Calculated properties

* rock-salt lanthanum monosulfide: GGA-PBEsol elastic constant C33 220 GPa, elastic constant C44 22.5 GPa, elastic constant C66 22.5 GPa
* NbS2Cl2 in #12: HSEsol heat of formation -1.22 eV per atom